Simulation summary

silicon carbodiimide nitride (Si₂CN₄) in Aea2, #41, Re on the Si site
functional: r2SCAN
remark: this charge state isn't settled
Bader charge on Re for defect charge state q = -1: 1.52 e

galena (lead(II) sulfide) in Fm3̄m, #225, Re on the Pb site
functional: r2SCAN+rVV10
Bader charge on Re for defect charge state q = +2: 1.39 e